Simulation summary

Within G0W0@r2SCAN, C12H9BNF5 (P1, no. 1) is found to have a calculated Eg,dir − Eg (G0W0, no excitonic effects) of 0.00 eV. Within G0W0@r2SCAN, Ga2AlP3 (I-4m2, no. 119) is found to have a calculated Eg,dir − Eg (G0W0, no excitonic effects) of 0.25 eV. Within G0W0@r2SCAN, Be2PtS3 (P-4m2, no. 115) is found to have a calculated Eg,dir − Eg (G0W0, no excitonic effects) of 0.31 eV. Within G0W0@r2SCAN, GeTe2Se2S6O18F6 (P-1) is found to have a calculated Eg,dir − Eg (G0W0, no excitonic effects) of 0.00 eV. (B3P4H16)(BF4) (Cm) was studied in G0W0@r2SCAN, where its calculated Eg,dir − Eg (G0W0, no excitonic effects) equals 0.02 eV. C8H8BNF2 (P21, no. 4) was studied in G0W0@r2SCAN, where its calculated Eg,dir − Eg (G0W0, no excitonic effects) equals 0.07 eV. Within G0W0@r2SCAN, Rb3As4OBr2Cl4F7 (P1, no. 1) is found to have a calculated Eg,dir − Eg (G0W0, no excitonic effects) of 0.00 eV. CaGeSe2 (Pm, no. 6) was studied in G0W0@r2SCAN, where its calculated Eg,dir − Eg (G0W0, no excitonic effects) equals 0.00 eV. Mg2W3O8 (P63mc, no. 186) was studied in G0W0@r2SCAN, where its calculated Eg,dir − Eg (G0W0, no excitonic effects) equals 0.04 eV. Within G0W0@r2SCAN, ZnBeTe2 (I-42d, no. 122) is found to have a calculated Eg,dir − Eg (G0W0, no excitonic effects) of 0.04 eV. Within G0W0@r2SCAN, SnTe2S8O18F6 (P-1, no. 2) is found to have a calculated Eg,dir − Eg (G0W0, no excitonic effects) of 0.00 eV. Within G0W0@r2SCAN, Cd2GaF7 (Pnma, no. 62) is found to have a calculated Eg,dir − Eg (G0W0, no excitonic effects) of 0.08 eV. Within G0W0@r2SCAN, PdRe2O8 (P-4, no. 81) is found to have a calculated Eg,dir − Eg (G0W0, no excitonic effects) of 0.02 eV. CsGaS2-mC16 (C2/c, no. 15) was studied in G0W0@r2SCAN, where its calculated Eg,dir − Eg (G0W0, no excitonic effects) equals 0.06 eV. TeSeO4 (Pmc21) was studied in G0W0@r2SCAN, where its calculated Eg,dir − Eg (G0W0, no excitonic effects) equals 0.05 eV. Within G0W0@r2SCAN, Ga2MoN4 (R-3) is found to have a calculated Eg,dir − Eg (G0W0, no excitonic effects) of 0.00 eV.